First-principles data

o-MnLiO2
functional: r2SCAN+U
electron mass (along a): 0.81 m_e
electron mass (along c): 3.5 m_e
electron mass (along b): 8.2 m_e